{"compound": "sapphire (Al2O3)", "system": "C(Al), charge state +1, C relaxed off-center", "method": "HSE06 hybrid DFT", "on-site force constant of C (softest direction) [eV/Å²]": 24.0, "on-site force constant of C (intermediate direction) [eV/Å²]": 72.4, "on-site force constant of C (stiffest direction) [eV/Å²]": 72.4}
{"compound": "zinc-blende GeSi", "space_group": "#216", "system": "C(Si), ordered host, defect in charge state 0", "method": "HSE06 hybrid DFT", "on-site force constant of C (in any direction) [eV/Å²]": 13.3}
{"compound": "bromellite (BeO)", "system": "C(Be), q = -4, C displaced from the lattice site on relaxation, similar to a vacancy–interstitial complex", "method": "HSE06 hybrid DFT", "on-site force constant of C (softest direction) [eV/Å²]": 19.8, "on-site force constant of C (intermediate direction) [eV/Å²]": 33.3, "on-site force constant of C (stiffest direction) [eV/Å²]": 50.1}
{"compound": "zinc-blende GaAs", "space_group": "F-43m", "system": "C on Ga's site, neutral, 1 unpaired electron", "method": "DFT (PBEsol)", "remark": "from a small supercell, whose images affect the defect strongly", "on-site force constant of C (softest direction) [eV/Å²]": 8.6, "on-site force constant of C (intermediate direction) [eV/Å²]": 8.6, "on-site force constant of C (stiffest direction) [eV/Å²]": 9.2}
{"compound": "cubic BP", "system": "C(B), in the q = +1 charge state", "method": "DFT (PBEsol)", "on-site force constant of C (in any direction) [eV/Å²]": 18.8}
{"compound": "wurtzite AlN", "system": "C(Al), in the q = +1 charge state", "method": "r2SCAN meta-GGA", "on-site force constant of C (softest direction) [eV/Å²]": 21.5, "on-site force constant of C (intermediate direction) [eV/Å²]": 21.5, "on-site force constant of C (stiffest direction) [eV/Å²]": 23.4}
{"compound": "zinc-blende AlAs", "space_group": "#216", "system": "C(Al), neutral charge state with 1 unpaired electron", "method": "r2SCAN meta-GGA", "on-site force constant of C (in any direction) [eV/Å²]": 8.0}